First-principles data

| compound | space group | theory | result |
|---|---|---|---|
| Zr5Al11 | P4mm | r²SCAN | mean Bader basin volume (Zr) 16.8 Å³; mean Bader basin volume (Al) 18.2 Å³ |
| Sc2PtZn3 | Fmmm | r²SCAN | mean Bader basin volume (Sc) 11.2 Å³; mean Bader basin volume (Pt) 26.4 Å³; mean Bader basin volume (Zn) 17.5 Å³ |
| MgMn2C | P6_3/mmc | r²SCAN | mean Bader basin volume (Mg) 7.3 Å³; mean Bader basin volume (Mn) 17.0 Å³; mean Bader basin volume (C) 10.1 Å³ |
| Hf3Pt2AuZn3 | P-62m | r²SCAN | mean Bader basin volume (Hf) 13.6 Å³; mean Bader basin volume (Pt) 24.4 Å³; mean Bader basin volume (Au) 22.9 Å³; mean Bader basin volume (Zn) 14.2 Å³ |
| CoNi2Cu | R-3m | r²SCAN | mean Bader basin volume (Co) 10.4 Å³; mean Bader basin volume (Ni) 10.9 Å³; mean Bader basin volume (Cu) 10.9 Å³ |
| PrCuSn | P63/mmc | r²SCAN | mean Bader basin volume (Pr) 22.2 Å³; mean Bader basin volume (Cu) 19.2 Å³; mean Bader basin volume (Sn) 31.1 Å³ |
| CuAu4Zn3 | I4/mmm | r²SCAN | mean Bader basin volume (Cu) 11.3 Å³; mean Bader basin volume (Au) 19.5 Å³; mean Bader basin volume (Zn) 11.1 Å³ |
| AgAu3Si | Amm2 | r²SCAN | mean Bader basin volume (Ag) 17.9 Å³; mean Bader basin volume (Au) 21.3 Å³; mean Bader basin volume (Si) 11.2 Å³ |